Computed values

crystal, symmetry, system, theory, remark, work function [eV], experimental value
Ir2NiGe4, -, "(001) film, ~11 Å thick, indexed on the ordered crystal's axes", DFT (PBEsol), -, 4.77, -
(001) NbMoSi surface, Pnma, slab thickness = 16.1 Å, HSE12s, -, 4.50, -
Nb2Rh2InSb, I-42d, "(110) surface, 8.7 Å film", MGGAC, -, 4.26, -
SrY4In5, P4/mmm, "(110) surface, 5.3 Å film", r2SCAN meta-GGA, -, 3.41, -
(110) Sc5FeZn4 surface, P4/mmm, slab thickness = 9.1 Å, HSE06 hybrid DFT, doubtful, 3.81, -
(0001) hcp Sn surface, -, slab thickness = 21.3 Å, HSE06 hybrid DFT, -, 3.94, Sn (I41/amd): work function = 4.4 eV (clean surface in vacuum)
SrMgAgSn2, I-4m2, "(100) surface, 13.8 Å film", DFT (PBEsol), -, 3.58, -
Au8Ag3Ga2, Cmmm, "(110) surface, 20.9 Å film", DFT (PBEsol), -, 4.75, -
Rh2Pd7, P-31m, "(10-10) surface, 16.3 Å film", DFT (PBEsol), -, 4.80, -
(10-10) Mg6Y2Zr surface, P6/mmm, slab thickness = 7.7 Å, r2SCAN meta-GGA, -, 3.78, -
(100) Pd3Ni surface, I4/mmm, slab thickness = 7.6 Å, HSE03, -, 4.77, -
(11-20) BaCaNi4Ge2 surface, P-6m2, slab thickness = 6.1 Å, HSE12s, -, 3.04, -
(100) Ni3In surface, I4/mmm, slab thickness = 5.7 Å, DFT (PBEsol), -, 4.70, -
(001) Sc5Sb4Se surface, Immm, slab thickness = 10.1 Å, r2SCAN meta-GGA, -, 3.99, -
Co5Pd, P-3m1, "(10-10) surface, 13.1 Å film", DFT (PBEsol), -, 4.79, -
Mn2Ir, -, "(010) film, about 7 Å thick, with Ru for the outermost Ir", DFT (PBEsol), doubtful, 4.49, -
InAu2SbBi2, -, "(11-20) film, ~9 Å thick, indexed on the ordered crystal's axes, outermost In replaced by Ag", HSE06 hybrid DFT, -, 4.25, -
(010) SrCuCo2F8 surface, Cmmm, slab thickness = 10.8 Å, r2SCAN meta-GGA, -, 5.67, -
(100) LaPdCuSn2 surface, P4/nmm, slab thickness = 9.0 Å, DFT (PBEsol), -, 4.14, -
(100) SrPdIn4 surface, P2_1/m, slab thickness = 8.8 Å, HSE06 hybrid DFT, -, 3.32, -
(11-20) Co2AgAl surface, P3m1, slab thickness = 4.0 Å, r2SCAN meta-GGA, -, 4.38, -
(100) RhCoP surface, P4/nmm, slab thickness = 8.7 Å, r2SCAN+rVV10, -, 5.03, -
(010) PtSeTe surface, P2_1/m, slab thickness = 5.9 Å, LDA+SOC, -, 5.26, -
(10-10) SrPt2CuSi2 surface, P-3m1, slab thickness = 7.2 Å, HSE06 hybrid DFT, -, 4.27, -